Task: estimate the WC result for a 2D slab of GeSc2Te4 (ε_xx = +2.4%, other strain components zero, x ∥ shortest lattice vector).
Answer: ionisation energy 5.39 eV

Q: What does PBE give for W2MoSi6 [Fmmm] (remark: doubtful)?
A: The mean density of states in a window of roughly ±0.2 eV centred on E_F is 0.080 states/eV per atom.